crystal & symmetry & case & theory & result \\
\hline
Ca7LiGe3H3 & Pnma, no. 62 & N_Ge, 4c site (0.39, 0.25, 0.42) & r²SCAN with HSE06 band edges & unpaired electrons (charge +1) 0.00; unpaired electrons (charge 0) 1 \\
C28H16Cu2FeN12 & P-1 & H vacancy, site 2i at 0.17 0.49 0.91 & r²SCAN+rVV10 with HSE06 band edges & unpaired electrons (charge +1) 0.00; unpaired electrons (charge 0) 1; unpaired electrons (charge -1) 0.00 \\